Calculations on Na6AsPS8 in Pm (+2% uniaxial strain along [001]) with vdW-DF-cx (remark: doubtful) yield an electron effective mass of 1.87 electron masses.
With HSE06, we obtain for Pb2SnSiP4 in I-4 an electron effective mass of 0.28 electron masses.
Calculations on AgSbSeS in R3m with HSEsol yield an electron effective mass of 0.20 electron masses.
Calculations on C$_{7}$H$_{6}$N$_{4}$Se in P-1 with LDA (remark: doubtful) yield an electron effective mass of 4.89 electron masses.